DFT results

Sc3CP [Cmcm] by r²SCAN → net magnetic moment μ 0.0 μB per atom
Ba₃Ga₃N₅ [C2/c, monoclinic] by r²SCAN → net magnetic moment μ 0.0 μB per atom
CaZn₂N₂ [P3̄m1, trigonal] by r2SCAN+rVV10 → net magnetic moment μ 0.0 μB per atom
ZrNb₂N [P4/nmm, tetragonal] by r²SCAN → net magnetic moment μ 0.0 μB per atom
Ti₂VO₅ [Cmcm, orthorhombic] by r²SCAN → net magnetic moment μ 0.0 μB per atom
RhNbO4 [I41md] by r²SCAN → net magnetic moment μ 0.0 μB per atom
CsSrH₃ [Pm3̄m, cubic] by r²SCAN → net magnetic moment μ 0.0 μB per atom
Y₁₂Re₅C₁₅ [P6̄2m, hexagonal] by r²SCAN (remark: the magnetic order is undecided) → net magnetic moment μ 0.0 μB per atom
NaInO [C2/m, monoclinic] by optB86b-vdW → net magnetic moment μ 0.0 μB per atom
columbite-type ZnV₂O₆ by r2SCAN+rVV10 → net magnetic moment μ 0.0 μB per atom
Tl₂CdTe₂ [P2₁/c, monoclinic] by r²SCAN → net magnetic moment μ 0.0 μB per atom
CuMg₁₄AlO₁₆ [Pmmm, orthorhombic] by r²SCAN → net magnetic moment μ 0.0 μB per atom